DFT results

Within DFT-PBEsol, MnPtTe2 in Imm2 (+2.4% biaxial strain in the (001) plane) is found to have a density of states within about 0.2 eV of the Fermi energy of 0.628 states/eV per atom, a spin polarization P close to the Fermi level of -15.42 %, a maximum local spin moment of 3.529 μB, an E(ε) − E(0) of 7.459 meV/atom and an avg. in-plane stress (+ = tension) of 2.349 GPa.